DFT results

MgCdHf₂Ti₂O₁₀ in Cm, #8 by WC (remark: doubtful) => mean electron mass 4.23 m_e
Ge₄N₄SO in Cm, #8 by optB88-vdW => mean electron mass 0.32 m_e
SnSSe in C2/c, #15, 2D sheet, 2-layer by r²SCAN+rVV10 (remark: doubtful) => mean electron mass 0.34 m_e
Rb₂Ag₂CdHgSe₄ in C222, #21 by GGA-PBEsol => mean electron mass 0.08 m_e
SnGeSi₅C in I-4, #82 by TASK => mean electron mass 0.25 m_e
Cs₃IrH₆ in Fm-3m, #225 by TM => mean electron mass 0.53 m_e
SrCaSe₃S in Aem2, #39 by mBEEF => mean electron mass 0.45 m_e
CsKTe₃ in Cmc2₁, #36 by MGGAC => mean electron mass 0.46 m_e